| formula | case | theory | remark | adsorbate-induced vacuum level shift relative to the adsorbate-free surface [eV] |
|---|---|---|---|---|
| clean (0001)-oriented α-Al2O3 surface | adsorbed product of the step HfCl3* → HfCl2* + Cl* (earlier: HfCl4 dissociates at its bond to Cl), at a coverage of 0.73/nm² | r2SCAN on r2SCAN+rVV10 geometries | the product may have lower forms | 1.29 |
| bare β-Si3N4 (0001) surface | reacted CH4 (split into CH3 (on Si) and H (on N)), at a coverage of 0.67/nm² | r2SCAN on r2SCAN+rVV10 geometries | the surface is metastable, as it has a lower form; other products may be lower | -0.23 |